Calculated properties

the second intermediate in the aqueous oxidation of the Si-Si bond of Si(OH)3-SiH(SiH3)2 (a cluster model of silicon) by peracetic acid (3 further explicit waters, etchant at 1 mol/L, multistep oxidation; at this point: adduct) was studied in ωB97M-V/SMD//B3LYP-D4, where its Wiberg bond order (WBO) of the silicon–silicon bond to the leaving group equals 0.83, its IAO net charge q(Si) of the central atom equals 1.53 e and its IAO partial charge of the leaving silicon atom equals -0.09 e.
A Ga atom (bonded to 4 O; 3.41 Å from the defect) at interstitial H (charge -1; as H on metal; nearest metals Zn at 1.6 Å, In at 1.9 Å, Ga at 3.4 Å, Zn at 3.5 Å and Zn at 3.5 Å) in a-InGaZnO (In:Ga:Zn = 2:1:2) was studied in LAK on r²SCAN geometries (remark: such values missed their lab check; a learned potential made the glass; usually not the lowest form at this charge; the sign means little, as η is near 1), where its nuclear quadrupole coupling constant C_Q of ⁷¹Ga equals 7.0 MHz.
The reaction Si-O + HBr → Si-Br + H-O of one molecule with one Si-O bond in hydrogen-free silicon oxycarbide glass with 9 atomic percent carbon (simulated as Si42C10O64) (one bond chosen as representative, 1.67 Å long, coordination 3 O + 1 C at the attacked Si and 2 Si at the leaving O, angle at that O 131°) was studied in PBE0-D3(BJ) on r²SCAN+rVV10 geometries (remark: not checked against measurements; the glass is a bond-switching model), where its ΔE(free molecule + empty glass → pre-reaction complex) equals -0.56 eV.
Within r²SCAN+rVV10, the etch step (*C)2(*CH)CH + H2O(g) → (*C)2CH(OH) + *CH2 (H2O breaking the C-C dimer bond) on diamond(100)-(2×1), with one H on each dimer atom (1.01 nm² cell) (remark: the saddle may be that of another motion; charges from the smooth valence density) is found to have a partial charge (Bader) on the reacting oxygen at the transition state of -1.21 e and a partial charge (Bader) on the reacting hydrogen at the transition state of 0.18 e.
Within LAK with a full core hole on r²SCAN geometries, an O atom (of a hydroxyl; neighbours Ga at 2.01 Å (which has 5 O), Zn at 2.14 Å (4 O), In at 2.33 Å (6 O); H at 0.985 Å; 0.98 Å from the defect) at interstitial H (charge +1; as a hydroxyl; nearest metals Ga at 2.5 Å, Zn at 2.7 Å, In at 2.8 Å, Ga at 3.4 Å and Ga at 3.4 Å) in a-InGaZnO (In:Ga:Zn = 1:3:2) (broadened by 1 eV, energy scale aligned to the experimental peak of ZnO) (remark: such values missed their lab check; a learned potential made the glass) is found to have an O K-edge absorption onset at a cross section of 0.25 Mb of 533.83 eV, an O K-edge absorption centroid position in the 528–548 eV window of 539.05 eV and an O K-edge XAS peak position (only peak) of 536.0 eV.
substitutional Nb at a lattice site 2.2 Å below the stepped Ir(211) surface was studied in BEEF-vdW on rescaled rev-vdW-DF2 geometries (remark: the same calculation in rev-vdW-DF2 missed its lab check on pure metals), where its substitution energy of Nb for Ir relative to bulk Nb and bulk Ir equals -2.27 eV and its E_segr from a like site at 4.6 Å depth to this site (negative if exothermic) equals -0.46 eV.
Within ωB97X-D3(BJ), gaseous Rh(iPr-amd)(C2H4) (name: (N,N'-diisopropylacetamidinato)(ethylene)rhodium) is found to have a zero-point energy EZP of 8.167 eV.
The reaction GeCl3* + H* → GeCl2* + HCl(g) (elimination from an adsorbed fragment; the group's Cl leaves with the other site's H, and its Ge atom bonds to that site) at two bonded surface atoms (Ge-GeCl3 and Ge-H) on otherwise H-covered Si(110) (1.25 nm² cell) was studied in rev-vdW-DF2//r²SCAN+rVV10 (remark: not checked against measurements), where its reaction energy to the separated products equals 1.90 eV, its ΔEr to the adsorbed state, before desorption equals 1.64 eV and its desorption energy of the gas-phase product equals 0.26 eV.
the reaction Ru(cymene)(tmm)* → Ru(cymene)* + tmm* on Ru(0001) precovered with 10.1 H per nm² (1.59 nm² cell, cymene: p-cymene, tmm: trimethylenemethane) was studied in optB88-vdW//rev-vdW-DF2 (remark: the same calculation in rev-vdW-DF2 missed its lab check on clean surfaces' barriers; the search may have missed a lower arrangement of the layer; the path may rise further; only an estimate, as no saddle converged), where its intrinsic activation energy of the surface step, from the adsorbed reactant equals 0.17 eV.
a shorted capacitor of polar (Pca21) HfO2 (001) between Mo(110) electrodes (8 cation planes thick, bcc Mo strained to fit the film, abrupt single-domain model, polarization counted from cubic fluorite, with 1/2 O removed and 1/2 N added for each outermost cation at its top interface, polarized toward the top interface) was studied in r²SCAN+rVV10 (remark: not checked against measurements), where its electric field across the film thickness (negative when opposing the polarisation) equals -1.7 MV/cm.
interstitial O near the interface of SiO2 on the polar faces of 4H-SiC (model 3) (5.6 Å into the 4H-SiC from interface 1, the Si face, (0001), of 4H-SiC against SiO2, bonded to 1 C + 2 Si at charge +2, bonded to 4 Si at charge -2) was studied in HSE (remark: one site in one model; its depth differs with its charge; this method missed its lab check), where its effective correlation energy U_eff at charge state +1 equals 0.53 eV.
Within RPBE on rescaled rev-vdW-DF2 geometries, one substitutional Sb at a first-layer Si site on Si/Ti-terminated TiSi2(131) (C54 structure) (lattice parameters a < b < c) (remark: the same calculation in rev-vdW-DF2 missed its lab check on pure metals) is found to have a ΔE_sub (Sb from SbH3(g) − 3/2 H2(g), Si to Si(s)) of -1.43 eV and an E_segr from a like site at 4.6 Å depth to this site (negative if exothermic) of -1.55 eV.